A free-standing 1.14 nm thick (100) film of Rh (space group Fm-3m) (6 atomic layers, with 6.9 O atoms/nm² adsorbed in an ordered layer on the top face) was studied in DFT (r2SCAN), where its O height above the topmost atom of the film equals 1.01 Å and its shortest O–Rh adsorbate–substrate distance equals 2.15 Å.
The reaction 1/2 S2(g) → S(surface) on Cu(110) slab, initially bare, with S surface coverage of 2.8 atoms per square nanometre (in-plane supercell area: 0.72 nm2) was studied in RPBE//r²SCAN+rVV10 (remark: r2SCAN+rVV10 missed its lab check), where its average ΔE of reaction over the coverage range from zero to the present coverage equals -1.97 eV and its interval-averaged reaction energy (coverage from 1.4/nm² to the current coverage) equals -1.97 eV.
Within hybrid DFT (HSE06), an interstitial lithium atom (Liᵢ) in α-quartz silicon dioxide (charge 0, spin 1/2, about C1 symmetry, nucleus: O with 2 Si at 1.62 to 1.71 Å, 1.71 Å from the atom with the most spin) (remark: this charge is never the stable one; its structure isn't quite that of the measured centre) is found to have an oxygen-17 hyperfine interaction tensor eigenvalue closest to zero of -90.5 MHz, a ¹⁷O A-tensor eigenvalue of intermediate magnitude of -92.9 MHz, a ¹⁷O principal hyperfine coupling constant (largest in magnitude) of -160 MHz and a core contribution to the ¹⁷O Fermi contact term of 16.6 MHz.
SiBrCH₃* → SiCH₃* + Br* on Si-terminated TiSi(210) (b < c < a) was studied in optB88-vdW//rev-vdW-DF2 (remark: not checked against measurements), where its reaction energy at infinite separation of the adsorbed species equals 0.14 eV.
Within RPBE + transition-state theory with r²SCAN vibrations, a molybdenum monovacancy (V_Mo) in Al₈Mo₃ (space group #12) (β = 101°) (remark: the same calculation in r2SCAN missed its lab check on diffusion in compounds; a lower path may exist; uses lower magnetic states in which it wasn't relaxed) is found to have a log₁₀ of the defect's own diffusivity parallel to b (cm²/s, not multiplied by defect concentration) at 300 °C of -31.0.
An O atom (bonded to 1 In and 2 Ga; 3.61 Å from the defect) at interstitial H (charge -1; as H on metal; nearest metals Ga at 1.7 Å, Zn at 1.7 Å, In at 3.0 Å, Ga at 3.0 Å and In at 3.2 Å) in amorphous phase of In-Ga-Zn-O with 2:2:1 cation stoichiometry was studied in LAK on r²SCAN geometries (remark: such values missed their lab check; a learned potential made the glass; usually not the lowest form at this charge; includes a lasting rearrangement of the glass; the sign means little, as η is near 1), where its C_Q(¹⁷O) equals 3.03 MHz.
Within DFT (r2SCAN), one O atom captured by the Al monovacancy in Ti₂AlC (space group #194) (nearest neighbors of O: 3 Ti) is found to have an energy quantum of the softest of the three localised oxygen vibrations with the host held fixed of 47 meV, a ħω_2 of O in the frozen host (ω1 ≤ ω2 ≤ ω3) of 47 meV and an energy of the highest of the three local vibrational modes of O in a frozen host lattice of 57 meV.
Within ωB97M-V//ωB97X-D3(BJ), gaseous Ge(OEt)3 (name: triethoxogermanium) is found to have a ΔE for cation relaxation from the neutral equilibrium structure of -1.40 eV and an E(anion//anion) − E(anion//neutral) of -1.03 eV.
A C atom (in a molecule with no bond to the surface; bonded to H and 2 C; one of 5 alike) of intact adsorbed PhSH on OH-terminated amorphous Al₂O₃ (7.2 OH nm⁻²) (at a coverage of 0.90/nm²) was studied in HSE06 ΔSCF on r²SCAN+rVV10 geometries (remark: not checked against measurements; one small patch, and a learned potential made the glass; the surface is metastable, as it has a lower form), where its core-level C 1s binding-energy shift (relative to C bonded to H and 2 C in gaseous PhSH, 1.39 and 1.40 Å from its heavy neighbours) equals -0.16 eV.
an intermediate in the gas-phase ligand-exchange reaction ZnCl₂ + AlH(CH₃)₂ → ZnHCl + Al(CH₃)₂Cl (singlet state, after bond formation but before bond cleavage) was studied in PBE0-D3(BJ)//ωB97X-D3(BJ) (remark: not checked against measurements), where its ΔH_298 with respect to the isolated reactants equals -137.0 kJ mol⁻¹.
Zn and Si co-doped wurtzite AlN (8.33% and 8.33% of cation sites, respectively) (σ = 0, single SQS configuration, Al₄₀Zn₄Si₄N₄₈) was studied in DFT (r2SCAN) (remark: not checked against measurements), where its a lattice parameter equals 3.105 Å and its c-axis lattice parameter equals 4.995 Å.
A C atom (bonded to 2 H, C and S) of intact adsorbed EtSH on bare Ru(0001) (coverage 0.99 per nm²) was studied in r²SCAN on r²SCAN+rVV10 geometries (remark: at best metastable, as a reacted form is lower), where its ground-state Bader charge of C equals -0.11 e, its Q_Bader of C (final state, incl. core-hole charge) equals -1.08 e and its number of electrons gained by the adsorbate on core-hole formation from Bader analysis, which overestimates the charge transfer equals 0.68.
A surface Hf atom (bonded to 6 O, and to O of the adsorbate; 1.8 Å below the adsorbate-free surface's top heavy atom; one of 2 alike) beside reacted CF3COOH (split into C2F3O2 (on Hf) and H (on O)) on HfO₂(1̄11) (monoclinic, hydroxylated, 2.3 terminal OH nm⁻² + 2.3 bridging OH nm⁻²) (at a coverage of 0.76/nm²) was studied in r²SCAN ΔSCF on r²SCAN+rVV10 geometries (remark: its lab check passed, but had no case like this; other products may be lower; less sure for a transition metal in a compound), where its Hf 4f7/2 chemical shift referenced to the substrate's own Hf 4f7/2 line equals 0.16 eV, its ΔBE_initial(Hf 4f7/2) vs. substrate peak equals 0.08 eV and its final-state relaxation term in BE(Hf 4f7/2) − BE(substrate Hf 4f7/2) equals 0.08 eV.
Within r²SCAN+rVV10, hydroxylated wurtzite ZnO(0001) with 5.6 bridging OH per nm², after adsorbing 3.7 HCl per nm² (in-plane supercell area: 1.08 nm2) (remark: a rebuilt layer, which a real surface needn't reach; from a provisional projection; the polar slab has an unscreened field) is found to have a mean ICOHP in the starting surface of the oxygen–zinc back bonds that remain intact, surface O subsequently bonded to 1 added H of -1.42 eV and a bond-averaged ICOHP for intact back bonds from surface O with 1 added H to neighboring Zn, after modification of -1.76 eV.
Within LAK + Boltzmann transport with a constant mean free path, ZrTi₂O (space group #65) (r2SCAN-relaxed structure, c < a < b) (remark: the same calculation in r2SCAN missed its lab check; the mean Hall coefficient's sign depends on the scattering that is assumed) is found to have an ordinary RH (B ∥ a, B → 0, 295 K) of -1.17 ×10⁻¹⁰ m³/C, a low-field Hall coefficient R0 for H ∥ b at T = 295 K of 0.891 ×10⁻¹⁰ m³/C, an ordinary Hall coefficient R0 in the low-field limit (T = 295 K, H ∥ c, negative for electrons) of -2.69 ×10⁻¹⁰ m³/C and an orientationally averaged weak-field ordinary Hall coefficient at 295 K of -0.991 ×10⁻¹⁰ m³/C.
An O atom (bonded to 3 Ga at 1.84 to 1.96 Å) in amorphous InGaZnO₄ with a low mass density of 4.75 g cm⁻³ (quenched, defect-free, sample ID 6) was studied in LAK on r²SCAN geometries (remark: such values missed their lab check; a learned potential made the glass), where its C_Q(¹⁷O) equals 4.84 MHz.